We ran r²SCAN on Sc4SiGeO10 (I-4m2) and found that its density ρ is 3.554 g cm⁻³, its mean NN distance is 1.849 Å, its cell length a is 5.671 Å, its unit-cell edge length c is 12.80 Å, its average bond length from Si to its 4 closest atoms is 1.644 Å and its average bond length from Ge to its 4 closest atoms is 1.743 Å.
When the (001) surface of TiMnO4 (P2/c) (9.7 Å film) is calculated with HISS (remark: not the ground state), the maximum local spin moment is 2.732 μ_B.